First-principles data

According to HSE06+BSE, a 2D sheet of trigonal Sc2CF2 (P-3m1) (1L) has a lowest direct exciton binding energy of 0.842 eV and a lowest optically allowed excitonic transition energy of 1.499 eV.

At the HSE06+BSE level, hexagonal BN (boron nitride) (P-6m2) shows a lowest direct exciton binding energy of 0.842 eV, a lowest optically allowed excitonic transition energy of 5.030 eV and a BSE refractive index at 589 nm of 2.139. Measurements on BN (hexagonal, P63/mmc) find an exciton binding energy of 130 meV. Measurements on BN (phase not stated) find a refractive index of 2.1 (long-wavelength electronic limit).

According to HSE06+BSE, a 2D sheet of orthorhombic Sn2SSe3 (Pmn21) (1L) has a lowest direct exciton binding energy of 0.665 eV.

According to HSE06+BSE, monoclinic AlBiTaNbO8 (P2) has a lowest direct exciton binding energy of 0.473 eV, a lowest optically allowed excitonic transition energy of 3.236 eV, an onset of the high-absorption region (α ≥ 10/μm) of 3.192 eV, a spectral reflectance at 589 nm of 17.84 % and a real part of the complex refractive index at 589 nm of 2.463.

At the HSE06+BSE level, a (100)-oriented triclinic InAlSe2 surface (P-1) (4.9 Å thick film) shows a lowest direct exciton binding energy of 0.774 eV.

At the HSE06+BSE level, a (10-11)-oriented ilmenite-type magnesium metagermanate surface (4.1 Å thick film) shows a lowest direct exciton binding energy of 1.669 eV and a lowest optically allowed excitonic transition energy of 3.215 eV.

According to HSE06+BSE, a 2D sheet of monoclinic PdSnS4 (P2/m) (1L) has a lowest direct exciton binding energy of 0.664 eV and a lowest optically allowed excitonic transition energy of 1.415 eV.

At the HSE06+BSE level, the (010) surface of PbSnS2 (C2/m) (4.1 Å film) shows a lowest direct exciton binding energy of 0.875 eV and a lowest optically allowed excitonic transition energy of 1.571 eV.

According to HSE06+BSE, CaWO4 (P2/c) has a lowest direct exciton binding energy of 1.409 eV, a lowest optically allowed excitonic transition energy of 3.657 eV and a BSE refractive index at 589 nm of 2.147. When CaWO4 (tetragonal, I41/a) is measured, the refractive index is 1.9263 (at 589 nm, 302 K).

According to G0W0+BSE, BaCaScTaO6 (F-43m) has a lowest direct exciton binding energy of 0.469 eV and a BSE refractive index at 589 nm of 2.214.

At the HSE06+BSE level, a (001)-oriented pyrite-type GeN2 surface (4.7 Å thick film) shows a lowest direct exciton binding energy of 0.917 eV and a lowest optically allowed excitonic transition energy of 1.955 eV.

According to HSE06+BSE, a 2D sheet of monoclinic RhBr3 (rhodium tribromide) (C2/m) (1L) has a lowest direct exciton binding energy of 1.653 eV and a lowest optically allowed excitonic transition energy of 1.961 eV.

According to HSE06+BSE, rhombohedral BaGa2B2O7 (R32) has a lowest direct exciton binding energy of 1.395 eV, a lowest optically allowed excitonic transition energy of 4.350 eV, an onset of the high-absorption region (α ≥ 10/μm) of 4.228 eV, a spectral reflectance at 589 nm of 6.653 % and a real part of the complex refractive index at 589 nm of 1.695.

According to HSE06+BSE, a 2D sheet of trigonal As (arsenic) (P-3m1) (1L) has a lowest direct exciton binding energy of 0.569 eV and a lowest optically allowed excitonic transition energy of 2.163 eV.

According to HSE06+BSE, AgBC4P4 (P-43m) has a lowest direct exciton binding energy of 1.491 eV and a lowest optically allowed excitonic transition energy of 2.902 eV.

At the HSE06+BSE level, a 2D sheet of tetragonal Cu2MoSe4 (P-42m) (1L) shows a lowest direct exciton binding energy of 1.070 eV and a lowest optically allowed excitonic transition energy of 1.466 eV.